DFT results

monoclinic HfO2 [P21/c], Nb on Hf's site next to S on O's site, charge -1, spin 1, on the O site with 3 Hf at a mean 2.08 Å, about C1 symmetry, nucleus: Nb with 6 O at 2.16 to 2.25 Å and 1 S at 2.34 Å, part of the defect and with the most spin
functional: PBEsol on HSE06 geometries
remark: not checked against measurements
⁹³Nb NQCC: 65.7 MHz